First-principles data

At the DFT (r2SCAN) level, HfGe2 (space group Cmcm) shows a lowest optical phonon frequency at Γ (imaginary shown as negative) of 77.55 cm⁻¹.
According to PET-OMat-S+D3(BJ) (machine-learned potential), NaCd2InSe2S2 (space group Fmm2) has an enthalpy of formation of -0.73 eV per atom.
At the DFT-LDA level, Rb2TeO2F4 (space group C2/m) shows a computed band gap Eg of 2.99 eV.
At the PET-MAD-S 1.6 (machine-learned potential) level, ordered AlAs0.75Sb0.25 (space group Amm2) shows a G_VRH of 35.76 GPa, an E_VRH of 89.97 GPa, a ν_VRH of 0.258, an estimated Vickers hardness (empirical correlation) of 5.400 GPa, a vL (polycrystal) of 5.338 km s⁻¹ and a transverse wave speed cT in a polycrystalline solid of 3.049 km s⁻¹.
According to hybrid DFT (HSE06), MgZn3TeS2Se (space group Amm2) has a volume per atom of 23.7 Å^3/atom.
At the DFT (r2SCAN) level, SrZnSi (space group P6_3/mmc) shows a crystallographic density Dx of 4.206 g/cm^3, an avg. NN distance rNN of 2.760 Å, a length of lattice vector a of 4.274 Å, a c lattice constant of 9.039 Å and a mean distance between the zinc site and the 3 closest atoms of 2.467 Å. Experimentally, it has a density of 4.13 g/cm³ (Ni2In type, direct density measurement) and a = 4.3, c = 9.02 Å (Ni2In type, X-ray diffraction).
According to DFT (PBEsol), YMoN3 (space group Ama2) (+1.5% biaxial strain in the (010) plane) (remark: without LO-TO splitting) has a highest optical phonon frequency at Γ of 907 cm⁻¹.
According to PET-OMat-S+D3(BJ) (machine-learned potential), CdZn5Te6 (space group R3m) has an elastic constant C44 of 15.98 GPa, a ν_VRH of 0.325, a vL (polycrystal) of 3.561 km s⁻¹, a transverse wave speed cT in a polycrystalline solid of 1.812 km s⁻¹ and a θD^el of 196.3 K.
At the AM05 level, Y6Hg2AlIn3 (space group I4mm) shows a computed band gap Eg of 0.00 eV.
According to GFN1-xTB (tight binding), In6PAs4Sb (space group P3m1) (remark: without LO-TO splitting) has a highest optical phonon frequency at Γ of 325 cm⁻¹.
At the hybrid DFT (HSE06) level, YNbO4 (space group P2/c) (at 7.5 GPa) shows a computed Eg (direct) of 5.373 eV. In experiments on YNbO4 (C2/c) at ambient pressure, the band gap is 4.1 eV.
At the hybrid DFT (HSE06) level, Sc3Sb2Se (space group Immm) (-2.4% uniaxial strain along [100]) shows a computed band gap Eg of 0.00 eV.
According to MS0, TiSi4C5 (space group I-4) (+1.2% biaxial strain in the (001) plane) has an elastic strain energy of 3.369 meV/atom and an average in-plane normal stress (+ tensile, − compressive) of 4.102 GPa.
According to DFT-LDA, lutetium nickel borocarbide (LuNi2B2C) (space group I4/mmm) has a mean density of states in a window of roughly ±0.2 eV centred on EF of 0.492 states/eV per atom.
According to revTPSS, TaSnS3Se (space group P3m1) (remark: doubtful: it includes the strain energy of another functional's geometry) has an enthalpy of formation of -0.54 eV per atom.
At the DFT (r2SCAN) level, PdAu4Sn (space group C2/m) (+2.25% biaxial strain in the (010) plane, other dimensions held) shows a computed band gap Eg of 0.00 eV.